formula & symmetry & system & method & remark & result \\
\hline
amorphous ternary oxide containing indium and gallium in a mole ratio of 1 to 5 & - & O atom (neighbours Ga at 1.85 Å (which has 5 O), In at 2.04 Å (6 O), In at 2.24 Å (6 O)), non-defective cell, melt-quench realization 2, spectrum broadened by 1 eV, photon energies calibrated using the experimental ZnO peak & LAK with a full core hole on r2SCAN geometries & such values missed their lab check; a learned potential made the glass & rising-edge energy at 0.25 Mb in the O K-edge absorption spectrum 531.74 eV; centre of gravity of the oxygen K-edge X-ray absorption spectrum over 528–548 eV 538.44 eV; O K-edge XAS peak position (1st of 4 peaks) 534.1 eV; energy of the 2nd of 4 maxima in the oxygen K-edge X-ray absorption spectrum 538.1 eV; photon energy at the 3rd of 4 O K-edge absorption maxima 539.5 eV; 4th peak energy in O K-XANES (of 4 peaks) 544.9 eV \\
amorphous ternary oxide containing indium and gallium in a mole ratio of 1 to 2 & - & O atom (neighbours Ga at 1.90 Å (which has 4 O), Ga at 2.02 Å (5 O), In at 2.04 Å (4 O); 3.97 Å from the defect) at an O vacancy (charge +2; the missing O was bonded to 3 Ga; nearest metals Ga at 2.1 Å, Ga at 2.4 Å, Ga at 2.5 Å, In at 3.2 Å and Ga at 3.3 Å) & LAK with a full core hole on r2SCAN geometries & such values missed their lab check; a learned potential made the glass & change in oxygen K-edge X-ray absorption onset energy from that of the same atom without the defect -0.28 eV; O K-edge XAS spectral centroid relative to that of the same atom in the absence of the defect -0.09 eV \\
Si3Ti5 & P63/mcm & nitrogen trapped by the titanium vacancy, N–vacancy complex on the most favourable inequivalent Ti site, 5-fold Ti coordination, with vacancy formation, N drawn from NH3 giving off H2, Ti reservoir the pure element & PBEsol on rescaled r2SCAN geometries & not checked against measurements; a site further from the vacancy may bind it more & energy of solution ΔE_sol (ZPE not included) 1.31 eV; energy of solution corrected for zero-point vibrations using r2SCAN frequencies 0.89 eV \\
2H-WS2 & P63/mmc & C on S's site next to a vacancy of W, 2H polytype, at the measured lattice, charge -2, C1 symmetry, local vibrational mode: the 3rd highest of 4 & RPBE & - & wave number within the harmonic approximation 513 cm⁻¹ \\
hydroxylated rutile SnO2(110), with 4.7 terminal OH and 4.7 bridging OH per nm² & - & ordered monolayer of the aminosilane C12H29NSi (O-H* + R-SiMe2(NMe2) → O-SiMe2R* + HNMe2, R = octyl) & BEEF-vdW on rev-vdW-DF2 geometries & this kind of calculation missed its lab check; sensitive to the slab's thickness & packing density with the lower energy per molecule (2.33 vs. 3.11) 2.33 molecules/nm² \\
interstitial N atom in the subsurface layers of the Si/Ti-terminated TiSi(210) slab & - & axes b < c < a, the most weakly bound atom of an adsorbed layer of 5.1 N atoms/nm² (5 per cell), with the others left on the surface, most stable site 2.15 to 4.3 Å deep & RPBE on rescaled rev-vdW-DF2 geometries & the same calculation in rev-vdW-DF2 missed its lab check on pure metals & ΔE vs. N(ads) 0.98 eV \\
oxidative attack of H2O2 together with HF on the Si–Si bond of the silicon model cluster SiH(SiH3)F-SiH3 in water & - & 3 extra waters included explicitly, relative to the preassociated etchant at 1 M, multistep oxidation path & ωB97M-V/SMD//B3LYP-D4 & this method missed its lab check; the change with temperature is unreliable & maximum Gibbs energy rise from the reactants or any minimum to a later transition state at 80 °C 91.1 kJ mol⁻¹; log10 of the per-bond transition state theory rate in s⁻¹ at 80 °C with 1 M preformed etchant complex -0.6 \\
zinc-blende InP & F-43m & interstitial H, charge 0, spin 1/2, about C3v symmetry, nucleus: In with 4 P at 2.55 to 2.56 Å, 4.23 Å from the atom with the most spin, mean of 3 alike & HSE06 hybrid DFT & this charge is never the stable one; the isotropic part lacks core polarization & isotropic hyperfine coupling constant a_iso for ¹¹⁵In 151 MHz; axial hyperfine parameter b for indium-115 (with A∥ = a + 2b) 6.68 MHz \\
aminated monoclinic HfO2(001) with 3.8 bridging NH2 and 3.8 bridging OH per square nanometre & - & band of the scissor of NH2 bonded to two Hf (2 modes per cell) at the reacting site before the step N-H* + MoO2Cl2 → N-MoO2Cl* + HCl, slab model with a cell area of 1.1 nm² & GGA-PBEsol & not checked against measurements; rough, from few k-points & infrared band strength per cell, summed over the two in-plane axes 3.2 km/mol \\
dissociation of adsorbed SiH4 into SiH3* and H* on Si-terminated NbSi2(10-12) bearing 7.8 CH3O per nm² & - & periodic surface cell of 1.53 square nanometres & r2SCAN+rVV10//rev-vdW-DF2 & the same calculation in rev-vdW-DF2 missed its lab check on clean surfaces' barriers; the surface itself rearranges; the layer rearranges into a higher form than its reference, and a lower one may exist; no saddle was found on the path & ΔE from the separately adsorbed products to the top of the proposed path 0.52 eV; apparent activation energy along the proposed path, relative to the reactant in the gas phase 0.35 eV \\
4H-CSi & P63mc & Cl–N complex (Cl(C)–N(i)), 4H polytype, charge -1, spin 1/2, on the hexagonal site of C, about Cs symmetry, nucleus: N with 3 Si at 1.77 to 1.85 Å, part of the defect, 4.09 Å from the atom with the most spin & HSE06 hybrid DFT & - & ¹⁴N isotropic hyperfine coupling constant 1.11 MHz; axial part b of the ¹⁴N hyperfine interaction (A∥ = a_iso + 2b) 0.26 MHz; CQ(¹⁴N) -2.16 MHz; η 0.11; Voronoi atomic spin population ρ 0.004 electrons; p-projected spin magnetization within the atom's PAW sphere 0.003 electrons \\
SiH2Cl adsorbed on Si-terminated tetragonal WSi2(112) precovered with 8.0 Cl per nm² & - & 1.24 nm² cell & rev-vdW-DF2 & the surface itself rearranges; the layer rearranges into a higher form than its reference, and a lower one may exist; the layer has a lower arrangement that the search missed; may include a further rebuilding of the surface & shortest Si-Si bond length at the adsorbate/surface interface 2.37 Å; Si–H bond distance in the adsorbate 1.49 Å; Si–Cl bond distance in the adsorbate 2.06 Å \\